Computed values

TiHfSi4 (F222, orthorhombic); GGA-PBEsol; E_form: -0.6 eV per atom
AlInSe3 (R3m, rhombohedral), 2D sheet, 1L; HSE06+D3(BJ) (remark: doubtful: it includes the strain energy of another functional's geometry); E_form: -0.7 eV per atom